First-principles data

wurtzite GaN (P63mc), Cd on Ga's site, net spin 1 μB at charge 0 and 0 μB at charge -1 by HISS (remark: such barriers missed their lab check, and real ones can be far lower) → classical electron trapping barrier from configuration-coordinate potential energy curves, defect charge 0 before capture 2.11 eV, ΔEb for h⁺ capture (Marcus), initial charge state -1 0.01 eV
4H-SiC (P63mc), interstitial H, net spin 0 μB at charge +1 and 1 μB at charge 0 by HISS (remark: one charge is never the lowest (negative U); one vibration describes it poorly; from an extrapolated curve; such barriers missed their lab check, and real ones can be far lower) → classical electron trapping barrier from configuration-coordinate potential energy curves, defect charge +1 before capture 0.20 eV, non-radiative electron-capture barrier by Marcus theory, starting from charge state +1 0.20 eV, ΔEb for h⁺ capture (Marcus), initial charge state 0 0.02 eV
Si-I, N-vacancy complex, net spin 1 μB at charge 0 and 0 μB at charge -1 by DD-r2SCAN (remark: the spin is unsure; a lower electronic state was found; such barriers missed their lab check, and real ones can be far lower) → classical electron trapping barrier from configuration-coordinate potential energy curves, defect charge 0 before capture 0.25 eV, non-radiative electron-capture barrier by Marcus theory, starting from charge state 0 0.00 eV
monoclinic Ga₂O₃, substitutional W impurity at the Ga site, on the Ga site with 6 O neighbours at a mean 2.00 Å, net spin 0 μB at charge +3 and 1 μB at charge +2 by HSE06 (remark: from an extrapolated curve; such barriers missed their lab check, and real ones can be far lower) → classical electron trapping barrier from configuration-coordinate potential energy curves, defect charge +3 before capture 0.30 eV
β-Si₃N₄, complex formed by H at an interstitial site and a substitutional B impurity at the Si site, net spin 1 μB at charge -1 and 0 μB at charge -2, in a metastable form at charge -1 by DD-r2SCAN (remark: it has rearranged away from the named sites; one charge is never the lowest (negative U); the pair isn't bound at some charges; from an extrapolated curve; such barriers missed their lab check, and real ones can be far lower) → classical hole capture barrier at charge -2 from the configuration coordinate diagram 1.06 eV
α-quartz SiO₂, substitutional F impurity at the O site, net spin 0 μB at charge +1 and 1 μB at charge 0 by HISS (remark: one charge is never the lowest (negative U); one vibration describes it poorly; such barriers missed their lab check, and real ones can be far lower) → classical hole capture barrier at charge 0 from the configuration coordinate diagram 2.26 eV
diamond-cubic Ge (Fd-3m), N-vacancy complex, net spin 1 μB at charge -2 and 0 μB at charge -3 by DD-r2SCAN (remark: depends on the cell's size; such barriers missed their lab check, and real ones can be far lower) → classical electron trapping barrier from configuration-coordinate potential energy curves, defect charge -2 before capture 0.00 eV, non-radiative electron-capture barrier by Marcus theory, starting from charge state -2 0.00 eV
m-HfO₂, substitutional Co impurity at the Hf site, net spin 2 μB at charge +1 and 3 μB at charge 0, in a metastable form at charge 0 by r2SCAN (remark: the same atoms are lower as another defect; the spin is unsure; a lower electronic state was found; the carrier changes its orbital on the way; the host also self-traps holes; from an extrapolated curve; such barriers missed their lab check, and real ones can be far lower) → classical hole capture barrier at charge 0 from the configuration coordinate diagram 0.08 eV, ΔEb for h⁺ capture (Marcus), initial charge state 0 0.09 eV
monoclinic ZrO₂ (P2₁/c), substitutional Mo impurity at the Zr site, net spin 2 μB at charge 0 and 3 μB at charge -1 by HSE06 (remark: such barriers missed their lab check, and real ones can be far lower) → classical electron trapping barrier from configuration-coordinate potential energy curves, defect charge 0 before capture 0.00 eV, non-radiative electron-capture barrier by Marcus theory, starting from charge state 0 0.00 eV
InGaZnO4 (P2/m), vacancy of Zn next to interstitial H, with its cations ordered, net spin 1 μB at charge +2 and 0 μB at charge +1 by DD-r2SCAN (remark: the carrier changes its orbital on the way; such barriers missed their lab check, and real ones can be far lower) → classical electron trapping barrier from configuration-coordinate potential energy curves, defect charge +2 before capture 0.64 eV, non-radiative electron-capture barrier by Marcus theory, starting from charge state +2 0.85 eV, ΔEb for h⁺ capture (Marcus), initial charge state +1 0.01 eV
wurtzite AlN (P63mc), Ge on N's site, net spin 2 μB at charge +1 and 1 μB at charge 0 by DD-r2SCAN (remark: the carrier changes its orbital on the way; from an extrapolated curve; such barriers missed their lab check, and real ones can be far lower) → classical hole capture barrier at charge 0 from the configuration coordinate diagram 1.55 eV
ZrHfO₄ (Pc), substitutional Cu impurity at the Hf site, net spin 3 μB at charge +2 and 4 μB at charge +1, in a metastable form at charge +1 by HISS (remark: the same atoms are lower as another defect; one charge is never the lowest (negative U); the host also self-traps holes; such barriers missed their lab check, and real ones can be far lower) → classical hole capture barrier at charge +1 from the configuration coordinate diagram 0.00 eV, ΔEb for h⁺ capture (Marcus), initial charge state +1 0.00 eV
c-In₂O₃, substitutional Al impurity at the In site, on the In site with 6 O neighbours at a mean 2.19 Å, net spin 1 μB at charge +1 and 0 μB at charge 0, in a metastable form at charge 0 by HSE06 (remark: the host also self-traps holes; from an extrapolated curve; such barriers missed their lab check, and real ones can be far lower) → classical hole capture barrier at charge 0 from the configuration coordinate diagram 0.04 eV, ΔEb for h⁺ capture (Marcus), initial charge state 0 0.08 eV
hexagonal La2O3 (P-3m1), Mn on La's site, net spin 1 μB at charge +3 and 2 μB at charge +2 by HSE06 (remark: the spin is unsure; may be a broken-symmetry spin state; the host also self-traps holes; from an extrapolated curve; such barriers missed their lab check, and real ones can be far lower) → classical hole capture barrier at charge +2 from the configuration coordinate diagram 0.07 eV, ΔEb for h⁺ capture (Marcus), initial charge state +2 0.08 eV
alpha-Al₂O₃ (R-3c), substitutional Ir impurity at the Al site, net spin 3 μB at charge +3 and 2 μB at charge +2 by DD-r2SCAN (remark: such barriers missed their lab check, and real ones can be far lower) → classical hole capture barrier at charge +2 from the configuration coordinate diagram 0.00 eV, ΔEb for h⁺ capture (Marcus), initial charge state +2 0.00 eV
zinc blende SiGe (F-43m), silicon divacancy, an ordered alloy, net spin 1 μB at charge +1 and 0 μB at charge 0 by DD-r2SCAN (remark: the same atoms are lower as another defect; it has rearranged away from the named sites; the spin is unsure; may be a broken-symmetry spin state; such barriers missed their lab check, and real ones can be far lower) → classical hole capture barrier at charge 0 from the configuration coordinate diagram 0.00 eV, ΔEb for h⁺ capture (Marcus), initial charge state 0 0.00 eV